Calculated properties

[DFT (PBE)] ScZr2C3 (I4/mmm), (001) surface, 13.8 Å thick film: density of states within about 0.2 eV of the Fermi energy = 0.464 states/eV per atom